Calculated properties

formula	system	method	remark	stable charge across the gap of amorphous In2O3 [e]
C on O's site with added F near the interface of amorphous HfO2 on amorphous In2O3	6.4 Å into the amorphous In2O3 from interface 1	TASK	one site in one model; shallow levels aren't counted; includes a wider rearrangement of the stack; its depth differs with its charge	5